Simulation summary

crystal; space group; system; functional; remark; result
an N vacancy near the interface of SiO2 on Si3N4 (model 2); -; 2.2 Å into the amorphous Si3N4 from interface 2, at a site bonded to 3 Si, Fermi level at the VBM of amorphous Si3N4, against N2 molecules; HSE06 hybrid DFT; "one site in one model; the defect moves or rebonds away from this site; not checked against measurements"; ΔH_f (q = -3) 14.86 eV
m-HfO2(-111) fluorinated to 18.3 F per nm²; -; "reaction Hf* + 4 F* + SiCl4(g) → Hf vacancy + HfF3Cl(g) + SiFCl3(g) at a top Hf atom (originally bonded to 6 F; already out on the surface, 6.3 Å from its lattice site), on a reconstructed surface, cell area 1.31 nm²"; RPBE//r2SCAN+rVV10; "r2SCAN+rVV10 missed its lab check on which materials etch; the surface has many rebuilt forms, and lower ones may exist; the surface is metastable, as it has a lower form"; overall reaction energy per removed atom 0.65 eV
reaction Ru(C6H6)(tmm)* → Ru(tmm)* + C6H6* on Ru(0001) precovered with 10.1 O per nm²; -; 1.59 nm² cell, tmm: trimethylenemethane; RPBE//rev-vdW-DF2; "the path may rise further; only an estimate, as no saddle converged"; transition-state energy referenced to the vapour-phase reactant 1.00 eV
monoclinic ZrO2; -; Sr-for-Zr substitution (Sr_Zr), charge -1, spin 1/2, about C1 symmetry, nucleus: Zr with 7 O at 2.03 to 2.44 Å, 2.04 Å from the atom with the most spin; PBEsol on HSE06 geometries; "this charge is never the stable one; the isotropic part lacks core polarization"; ⁹¹Zr anisotropic hyperfine coupling constant b (A∥ = a + 2b) 0.61 MHz
reaction Rh(EtCp)(cod)* + O* → Rh(EtCp)* + cyclo[CH(O)CH2CH2CHCHCH2CH2CH]* on Rh(100); -; cod: 1,5-cyclooctadiene; RPBE//rev-vdW-DF2; "an adsorbed state has a lower form, perhaps behind a barrier; only an estimate, as no saddle converged"; reaction barrier referenced to the separately adsorbed reactants 4.32 eV
c-BN; -; S–H defect pair (S_N–H_i), charge 0, atom: S with 4 B at 1.77 to 2.00 Å, part of the defect; HSE06 ΔSCF on r2SCAN geometries; such values missed their lab check, which had only other elements; ΔE_B(S 2p) relative to S_N (q = +1) -1.72 eV
diamond cubic Si; Fd-3m; N on Si's site next to Pt on Si's site, net spin 0 μB at charge +1 and 1 μB at charge 0; HISS; "one charge is never the lowest (negative U); from an extrapolated curve; such barriers missed their lab check, and real ones can be far lower"; classical electron-capture energy barrier from the crossing of the configuration-coordinate curves, initial charge +1 0.75 eV
pre-reaction complex of the gas-phase ligand exchange ZnCl2 + SiH2I2 → ZnClI + SiH2ClI; -; spin multiplicity 1; ωB97X-D3(BJ); -; "separation of the silicon and chlorine atoms between which the reaction forms a bond 3.67 angstrom; Mayer bond order of the Si–Cl bond formed in the reaction 0.00"